Simulation summary

Task: estimate the DFT-r2SCAN result for N_O in amorphous In-Ga-Zn-O (In:Ga:Zn = 1:4:1) (site average) (remark: a learned potential made the glass; not checked against measurements, and a related check on crystals missed; the RPA puts such levels lower in energy).
Answer: E_CBM - E(+/−) 0.88 eV

Task: estimate the PBEsol ΔSCF on r2SCAN+rVV10 geometries result for a C atom (bonded to 3 F and C) of intact adsorbed CF3COOH on clean α-Al₂O₃(0001) surface (surface coverage 0.73 nm⁻²) (remark: not checked against measurements; at best metastable, as a reacted form is lower; a bond of the surface opens; less sure, as electrons probably drifted into a level that the hole pulls down).
Answer: C 1s core-level shift (CLS) from the line of C with bonds to 3 F and to C in gas-phase CF₃COOH -1.60 eV

Task: estimate the PW6B95-D3(BJ)//ωB97X-D3(BJ) result for the insertion channel of the gas-phase SiCl₂ + BBr₃ reaction leading to BBr₂SiBrCl₂ (remark: the same calculation in ωB97M-V missed its lab check on activation energies).
Answer: activation enthalpy ΔH‡ at 298 K for the singlet pathway from isolated reactants -7.9 kJ mol⁻¹

Q: What does DFT-HSE06 give for a rhenium substitutional on germanium (Re_Ge) in zincblende GeSi?
A: The q_max (stable charge states) is 0.00 e and the minimum stable charge state is -1 e.

Q: What does r2SCAN+rVV10 give for the reaction HF(g) → HF(surface, split or whole) on mono-H-terminated Si(100)-(2×1) (one H bonded to each dimer atom) following adsorption of 5.1 HF per nm² (surface area of 1.18 nm² per cell) (remark: this method missed its lab check on metals; a rebuilt layer, which a real surface needn't reach)?
A: The mean energy of reaction for building up this coverage from zero is -1.40 eV and the average reaction energy from 3.4 per nm² to this coverage is -1.46 eV.

Task: estimate the rev-vdW-DF2 with HSE06 band edges result for an arsenic substitutional on tantalum (As_Ta) in B-Ta₂O₅ (Δμi = 0 for all elements, relative to the elemental phases) (remark: not checked against measurements).
Answer: defect formation enthalpy with the Fermi energy at midgap 6.88 eV and defect charge state q (EF at midgap) 0.00 e

Q: What does HSE06 on r2SCAN geometries give for an H atom (of a hydroxyl; nearest O at 0.975 and 1.99 Å; its O has Ga at 2.01 Å (which has 4 O), Zn at 2.09 Å (5 O), In at 2.23 Å (5 O)) at an O vacancy holding two H (charge +2; as one H on metal and a hydroxyl; the missing O was bonded to 2 In, 1 Ga and 1 Zn; nearest metals Ga at 1.7 Å, Zn at 2.2 Å, In at 2.3 Å, In at 2.3 Å and In at 3.7 Å) in amorphous InGaZnO₄ generated with a cooling rate of 270 K/ps (remark: such values missed their lab check, which had only other elements; a learned potential made the glass)?
A: The ²H quadrupolar coupling constant (C_Q) is 0.268 MHz and the asymmetry parameter η of the electric field gradient tensor is 0.00.

Task: estimate the r2SCAN with HSE06 band edges result for a carbon substitutional on oxygen (C_O) in cubic Y₂O₃ (remark: an unsure finite-size correction; a charge may not be stable; the host's gap may be too narrow).
Answer: E(4+/3+) - E_VBM 2.42 eV and E_CBM - E(4+/3+) 3.23 eV

Task: estimate the transition-state theory on rev-vdW-DF2//r2SCAN+rVV10 result for the reaction [C4H9S]* + MoCl5 → Cl* + [C4H9S]MoCl4 at a full inhibitor layer of butanethiol (bound by BuSH → C4H9S* + ½ H2; 5.6 per nm²), less one molecule per cell, on bare TiN(100) (1.78 nm² cell, gas at 10 Pa) (remark: not checked against measurements; from a constrained structure, not a true saddle; other bonds change too; the adsorbed precursor is ionized, so this holds only at about one per cell; the reference layer relaxed to a lower form; the top may be a constrained point on the way into the layer; with estimated vibrations).
Answer: log10 of the net rate per site in s⁻¹ at 250 °C, ignoring competing reactions -2.0, log10 of the net rate per site in s⁻¹ at 400 °C, ignoring competing reactions -1.8 and log10 of the net rate per site in s⁻¹ at 550 °C, ignoring competing reactions -1.6

Q: What does r2SCAN+rVV10 give for a hexagonal wurtzite Al₀.₇₅Sc₀.₂₅N(0001) slab between the N-terminated (111) surfaces of two ZrN electrodes shorted together (8 cation planes thick, ordered alloy with zigzag chains of the rarer cation, rock-salt ZrN strained to fit the film, single domain, planes counted from the interface that the polarization points away from) (remark: not checked against measurements; an electrode reconstructed; an interface reacted)?
A: The mean cation Bader charge q_Bader in cation plane 7 is 2.26 e and the mean cation Bader charge q_Bader in cation plane 8 is 2.27 e.

Task: estimate the r2SCAN+rVV10 result for a hexagonal wurtzite Al₀.₆₇Sc₀.₃₃N(0001) slab between the Ti-terminated (111) surfaces of two TiN electrodes shorted together (10 cation layers thick, ordered alloy with minority cations in zigzag chains, rock-salt TiN strained to match the film, abrupt interfaces, single domain) (remark: not checked against measurements).
Answer: avg. out-of-plane polar cation–anion offset (bulk) 0.50 Å

Task: estimate the rev-vdW-DF2//r2SCAN+rVV10 result for the reaction Zr* + F* + Zn(C2H5)2(g) → Zr(C2H5)* + ZnF(C2H5)(g) at the added Zr atom (originally bonded to 6 F) on β-phase ZrF₄(100) with a single added ZrF₄ unit (surface area of 1.54 nm² per cell) (remark: not checked against measurements).
Answer: reaction energy of the ligand's uptake 0.80 eV

Task: estimate the DFT-r2SCAN result for an oxygen self-interstitial (Oᵢ) in bixbyite In₂O₃ (charge 0, C1 symmetry, atom: the defect's O, with 1 O and 2 In as neighbours).
Answer: ωE (stiffest axis, all other atoms clamped) 689 cm⁻¹, single-atom vibrational frequency along the axis of intermediate stiffness with all other atoms frozen 508 cm⁻¹ and Einstein wavenumber along the softest principal axis (all other atoms fixed) 208 cm⁻¹

Task: estimate the DFT-r2SCAN result for an In atom (neighbours O at 2.03, 2.03, 2.07 and 2.29 Å; nearest metal Ga at 3.23 Å; 2.6 Å from the defect) at an O vacancy (charge +1; the missing O was bonded to 2 In and 1 Ga; nearest metals Ga at 1.9 Å, In at 2.2 Å, In at 2.6 Å, In at 3.5 Å and In at 3.7 Å) in a-In–Ga–Zn–O with cation ratio In:Ga:Zn = 3:1:1 (remark: not checked against measurements; a learned potential made the glass; it may ionize in a larger cell; this method's Ga and In couplings were 30 to 70% too small in two measured radicals; the isotropic part lacks core polarization; this form is never the stable one in HSE06).
Answer: isotropic part of the ¹¹⁵In hyperfine tensor 235 MHz, principal hyperfine parameter Aii of ¹¹⁵In (smallest in magnitude) 233 MHz, ¹¹⁵In hyperfine coupling tensor principal component (intermediate in magnitude) 234 MHz and ¹¹⁵In hyperfine coupling tensor principal component (largest in magnitude) 238 MHz

Task: estimate the CCSD(T)//ωB97X-D3(BJ) result for the gas-phase dissociative electron attachment e⁻ + InMe(SH) → In(SH)⁻ + CH3 (remark: not checked against measurements).
Answer: minimum energy thermochemically required for the reaction at 0 K 0.31 eV

Q: What does HSE06 on r2SCAN geometries give for an O atom (of a hydroxyl; neighbours Zn at 1.98 Å (which has 3 O), In at 2.21 Å (6 O), In at 2.23 Å (6 O); H at 1.015 Å; 1.01 Å from the defect) at an O vacancy holding two H (charge +2; as one H on metal and a hydroxyl; the missing O was bonded to 1 In, 1 Ga and 1 Zn; nearest metals Zn at 1.7 Å, Ga at 2.0 Å, In at 2.8 Å, Zn at 3.3 Å and Zn at 3.3 Å) in a-In–Ga–Zn–O with cation ratio In:Ga:Zn = 5:1:6 (remark: such values missed their lab check; a learned potential made the glass)?
A: The ¹⁷O C_Q is -3.72 MHz and the asymmetry parameter η of the electric field gradient tensor is 0.46.

Task: estimate the DFT-PBEsol result for the sulfur interstitial (Sᵢ) in Cu-Al compound CuAl₂ in I4/mcm (remark: not checked against measurements).
Answer: formation energy relative to the most stable S site in the extreme Cu-rich limit, where a native defect has zero formation energy 0.31 eV, formation energy relative to the most stable S site in the extreme Al-rich limit, where a native defect has zero formation energy 0.00 eV and relative formation energy of S (most stable site = 0) at chemical potentials midway between the two limits 0.08 eV

Task: estimate the rev-vdW-DF2 with HSE06 band edges result for the aluminum interstitial (Alᵢ) in tellurobismuthite (Bi₂Te₃) (Δμi = 0 for all elements, relative to the elemental phases) (remark: a lower state may be missing; not checked against measurements).
Answer: defect formation enthalpy with the Fermi energy at midgap 0.13 eV and defect charge state q (EF at midgap) 3 e

Task: estimate the DFT-r2SCAN result for an O atom (bonded to 1 In and 3 Zn; 3.85 Å from the defect) at an O vacancy (charge +2; the missing O was bonded to 1 In and 3 Zn; nearest metals Zn at 2.2 Å, In at 2.4 Å, Zn at 2.8 Å, Ga at 3.0 Å and Zn at 3.0 Å) in a-In–Ga–Zn–O with cation ratio In:Ga:Zn = 1:3:6 (remark: not checked against measurements; a learned potential made the glass; without the cell's charged background, about 0.2 eV higher per unit of positive charge; with the core hole its sign may differ).
Answer: initial-state O 1s core-level binding energy shift relative to the O average in the defect-free film 0.06 eV and initial-state chemical shift of the O 1s XPS binding energy from the same atom's defect-free value 0.03 eV

Task: estimate the HSE06 on r2SCAN+rVV10 geometries result for a 4-layer stack of InSe in AbbA BccB CaaC AccA stacking (anion positions in capital letters, lowest atomic plane first) (remark: not checked against measurements).
Answer: valence-band maximum (VBM) energy referenced to the upper vacuum level, at a fraction 0.11 of the path from Γ to K -5.934 eV, fraction of the VBM state localized on layer 1 from the bottom 16 %, fraction of the VBM state localized on layer 2 from the bottom 37 %, fraction of the VBM state localized on layer 3 from the bottom 34 %, fraction of the VBM state localized on layer 4 from the bottom 13 % and CBM energy at the Γ point referenced to the top-surface vacuum level -4.423 eV

Q: What does DFT-r2SCAN give for Co on C's site in Ti2CN in I41/amd (an ordered alloy)?
A: The net Bader charge of cobalt is -1.23 e, the local magnetic moment on Co is 0.0 μB, the relaxation volume ΔV_rel is 7.0 Å³ and the d_min(Co-Ti) is 2.23 Å.

Q: What does PW6B95-D3(BJ)//ωB97X-D3(BJ) give for the vapor-phase ligand metathesis of SiH(CH₃)₃ with AlCl₃ giving SiHCl(CH₃)₂ and Al(CH₃)Cl₂ (remark: not checked against measurements)?
A: The reaction enthalpy ΔHr (298 K) is 29.6 kJ mol⁻¹.

Q: What does DFT-PBEsol give for polar orthorhombic (Pca21) HfO2 with Al on 6.25% of the cation sites, Ce on 3.12% of the cation sites and compensating vacancies on 1.56% of the O sites (stress-free, one quasi-random Hf29Al2CeO63 cell, uniform polarization reversal through the tetragonal structure) (remark: not checked against measurements; the tetragonal structure is distorted)?
A: The ferroelectric switching energy barrier is 47.6 meV per formula unit, the energy difference between the reversed and initial states at fixed dopant positions is 16.7 meV per formula unit and the spontaneous polarisation along c, taken as half the switched charge is 46.3 μC cm⁻².

Task: estimate the transition-state theory on ωB97M-V//r2SCAN+rVV10 with a CCSD(T) cluster correction result for the reaction O-SiHCl2* + H2O → O-SiHCl(OH)* + HCl (co-reactant's ligand exchange; following O-H* + SiHCl3 → O-SiHCl2* + HCl; the grafted Si is bonded to one O of the surface) on OH-covered a-SiO₂ with 4.1 OH nm⁻² (A = 1.45 nm² per surface cell) (remark: r2SCAN+rVV10 missed its lab check on barriers; one patch of a glass that a learned potential made).
Answer: lg(r/s⁻¹) per free surface site, gas → TS, 1 Torr, 100 °C -1.9, lg(r/s⁻¹) per free surface site, gas → TS, 1 Torr, 200 °C -1.3, lg(r/s⁻¹) per free surface site, gas → TS, 1 Torr, 300 °C -0.9, lg(r/s⁻¹) per free surface site, gas → TS, 1 Torr, 400 °C -0.6, base-10 logarithm of the rate constant (s⁻¹) at 100 °C, with the adsorbed state as the initial state 2.2 and base-10 logarithm of the rate constant (s⁻¹) at 200 °C, with the adsorbed state as the initial state 4.1

Task: estimate the RPBE on rescaled rev-vdW-DF2 geometries result for substitutional W at the Mo site 4.6 Å below the Si-terminated (101̄1) surface of hexagonal MoSi₂ (remark: the same calculation in rev-vdW-DF2 missed its lab check on pure metals).
Answer: formation energy of substitutional W on the Mo site (referenced to the elemental solids) 0.50 eV

Q: What does DFT-HSE06 give for the F_O defect in a-Ga-Zn-O (Ga/Zn = 1/5) (threefold O site in the pristine host, with Ga at 1.80 Å and Zn at 1.89 and 1.98 Å) (remark: a learned potential made the glass; not checked against measurements; one site in one model)?
A: The energy change on filling the oxygen vacancy from ½F₂ (charge 0 before and +1 after, Fermi level at the conduction band edge, negative if favourable) is -4.13 eV and the energy change on filling the oxygen vacancy from ½F₂ (charge +2 before and +1 after, Fermi level at the conduction band edge, negative if favourable) is -5.07 eV.

Q: What does r2SCAN+rVV10 give for Al-doped tetragonal (P42/nmc) Hf₀.₅Zr₀.₅O₂ with Al on 6.25% of cation sites and compensating vacancies on 1.56% of O sites (εxx = εyy = 0% referred to the polar phase's (001) plane, this phase's own lowest-energy orientation, one SQS realization, Hf₁₅Zr₁₅Al₂O₆₃) (remark: the tetragonal cell is distorted, and is tetragonal only on average)?
A: The mean net Bader charge of Al is 2.59 e, the mean net Bader charge of Hf is 2.72 e, the mean net Bader charge of Zr is 2.70 e and the mean net Bader charge of O is -1.37 e.

Q: What does transition-state theory on r2SCAN+rVV10 (no better than guessing on published processes) give for the initial uptake of methoxo(methyl)bis(methylcyclopentadienyl)hafnium after the inhibitor acetic acid (100 Pa; a full layer wherever it stays) on clean Cu(111) compared with amorphous SiO₂ with an OH density of 4.1 nm⁻² (under 10 Pa of precursor) (remark: this method missed its lab check on sticking probabilities; first steps on ideal surfaces, not a film's selectivity; one patch of a glass that a learned potential made; the limits are for a further step that takes 1 s or no time; the reference surface relaxed to a lower form; the slab has a lower form; this approach missed its lab check on selectivity; uptake on Cu(111) is rough; uptake on SiO2 may be too low)?
A: The log10 uptake-rate ratio, Cu(111) over SiO₂, at 150 °C (lower bound) is -16.1, the log10 uptake-rate ratio, Cu(111) over SiO₂, at 250 °C (lower bound) is -13.0, the upper bound on log10 of the uptake-rate ratio, Cu(111) to SiO₂, at 150 °C is -12.9 and the upper bound on log10 of the uptake-rate ratio, Cu(111) to SiO₂, at 250 °C is -10.4.

Task: estimate the DFT-r2SCAN result for wz-AlN with a cation-site Fe concentration of 16.7% (relaxed lattice parameters and positions (zero stress), one Al₄₀Fe₈N₄₈ SQS, no configurational averaging) (remark: the same calculation in r2SCAN+rVV10 missed its lab check; an electronic state is unsure).
Answer: ε∞ perpendicular to c 4.90 and optical dielectric constant along the c-axis 5.18

Q: What does ωB97M-V/SMD//B3LYP-D4 give for the oxidation of the Ge–H bond in the Ge cluster model Ge(GeH₃)₂(OH)-H by peracetic acid in aqueous solution (one-step oxidation pathway at c_etchant = 1 M, model with 3 additional explicit H₂O) (remark: this method missed its lab check; B3LYP-D4 and ωB97M-V disagree, so the saddle may be misplaced; probably too high, as this functional overestimates saddles with a long O-O bond; ωB97M-V's barriers for Ge and SiGe are far above those from measured etch rates)?
A: The gas-phase electronic contribution to the activation free energy at 25 °C is 61.7 kJ mol⁻¹, the solvation contribution to the Gibbs free energy of activation (implicit solvent, 25 °C) is 3.2 kJ mol⁻¹, the ZPE part of the Gibbs barrier (25 °C) is -1.5 kJ mol⁻¹, the thermal enthalpy part of the Gibbs energy barrier at 25 °C is 1.6 kJ mol⁻¹ and the activation entropy term −TΔS‡ at 25 °C is 49.5 kJ mol⁻¹.

Q: What does PBE0-D3(BJ) give for the gas-phase reaction InEt3 + H2O → InEt2(OH) + C2H6?
A: The absolute wavenumber of the transition state's imaginary normal mode is 1311 cm⁻¹, the breaking O-H bond length in the transition state is 1.212 Å, the breaking In-C bond length in the transition state is 2.449 Å, the RTS(C-H) for bond formation is 1.449 Å and the RTS(In-O) for bond formation is 2.238 Å.

Task: estimate the PBE0-D3(BJ)/SMD//B3LYP-D4 with no outer waters result for the aqueous conversion of [Zn(CN)(H2O)5]⁺ (octahedral, singlet, ligand bound by 1 C) to [Zn(CN)(H2O)4]⁺ (trigonal bipyramidal, singlet, ligand bound by 1 C) (balanced by liquid water; ligand, in any protonation state: cyanide) (remark: not checked against measurements).
Answer: change in standard Gibbs free energy at 25 °C -6.1 kJ mol⁻¹